Computed values

When cubic ordered GaSb0.25As0.75 (space group P-43m) is calculated with DD-RSH-CAM with spin-orbit coupling, the theoretical difference between the lowest direct and fundamental band gaps (E_dir − E_g) in DD-RSH-CAM is 0.00 eV.
We ran HSE on orthorhombic RbCuTeSe3 (space group P212121) and found that its theoretical smallest direct band-gap energy E_g,dir is 1.50 eV and its theoretical fundamental gap including spin–orbit effects is 1.27 eV.
When trigonal NiPtS2Br2 (space group P-3m1) is calculated with r2SCAN+rVV10, the mass per unit volume is 6.33 g cm⁻³, the energy above the lowest-energy combination of other phases is 6 meV/atom and the energy of cohesion is 3.92 eV/atom.
We ran r²SCAN on a tetragonal Ta-Nb-Re compound Ta2NbRe2(105) slab (space group I4/mmm) and found that its surface formation energy is 3.11 J m⁻².
We ran r²SCAN on the (112) surface of SrCrO4 (space group I41/a) (no spin) and found that its surface formation energy is 0.51 J m⁻².
When rhombohedral Au3AsS3 (space group R3c) is calculated with r2SCAN+rVV10, the B_0 is 40 GPa.
When orthorhombic strontium copper oxide (SrCu2O3) (space group Cmmm) is calculated with r2SCAN+U+rVV10, the magnetization M is 0.00 Bohr magnetons per atom.
When rutile (TiO2) is calculated with HSE, the theoretical energy gap is 3.44 eV. Experiment gives TiO2 (P42/mnm) a band gap of 3.0 eV (rutile, direct).
We ran Boltzmann equation in PET-OMat, on a structure that the potential relaxed and DFT didn't on orthorhombic Pb2Fe2Si2O9 (space group Pbam) (temperature: 300) and found that its average lattice thermal conductivity at 300 K from the Boltzmann transport equation with a machine-learned potential is 1.75 W/m·K, its κ_L along the highest-κ_L direction (BTE, MLIP, 300 K) is 2.20 W/m·K, its lowest directional lattice thermal conductivity at 300 K from the Boltzmann transport equation with a machine-learning interatomic potential is 1.36 W/m·K, its max-to-min anisotropy ratio of the phonon thermal conductivity at 300 K from BTE calculations with a machine-learned force field is 1.62, its MLIP-BTE average κ_lat at 300 K with no isotope scattering is 1.75 W/m·K and its average phonon broadening relative to mode frequency at 300 K from the BTE with a machine-learning force field is 3.20 %.
We ran r2SCAN+U on Ac2Cu2O5 (space group Ima2) and found that its shear modulus G is 57 GPa and its Young's modulus is 152 GPa.
When the (01-1) surface of triclinic lithium nickel titanium oxide (Li3Ni7TiO11) (space group P1) is calculated with r²SCAN, the surface formation energy is 1.39 J m⁻².
We ran HSE on orthorhombic lithium indium antimonide (LiInSb2) (space group Pca21) and found that its theoretical smallest direct band-gap energy E_g,dir is 0.26 eV.